[PBEsol] LaTiNO2 in Pmma (remark: doubtful: two programs disagree under PBEsol): average electron effective mass = 0.53 m_e
[LDA] ordered Si0.3Ge0.7 in I-4m2: average electron effective mass = 0.29 m_e
[r2SCAN] PbAl2S4 in I422: average electron effective mass = 0.31 m_e
[MGGAC] LiCd2GaS4 in I-4: average electron effective mass = 0.26 m_e
[PBEsol] K3Mg2F7 in I4/mmm, (001) plane strained biaxially by -2%: average electron effective mass = 0.57 m_e
[MGGAC] K2Cu2STe in Amm2, on the lattice of Rb2Cu2STe: average electron effective mass = 0.42 m_e
[GLLB-SC] ordered Hg0.25Zn0.75S in P3m1, (0001) biaxial strain, ε_∥ = +2%, ε_⊥ = 0: average electron effective mass = 0.16 m_e
[optPBE-vdW] KCO2H in Cmcm, (100) plane strained biaxially by +2%: average electron effective mass = 2.09 m_e
[LAK] Ba2CdO3 in Pnma: average electron effective mass = 0.40 m_e
[r2SCAN] SrGaAlSe4 in P4/nbm: average electron effective mass = 0.33 m_e
[optB86b-vdW] O1-NiO2, uniaxial [0001] strain of +1.5% (remark: doubtful: it relaxed to a cell whose proportions differ from the given one's by over 8%): average electron effective mass = 0.78 m_e
[PBEsol] Ca3CdNb2O9 in P-3m1: average electron effective mass = 0.73 m_e
[r2SCAN] KInCl3 in R3: average electron effective mass = 0.61 m_e
[HSE06+D3(BJ)] C6H6O7 in P212121 (remark: doubtful): average electron effective mass = 5.37 m_e
[vdW-DF-cx] PbGe2Cl6 in C2/m: average electron effective mass = 0.51 m_e
[LAK] C26H10F2N4S2 in P-1, pressurized to 3 GPa: average electron effective mass = 0.93 m_e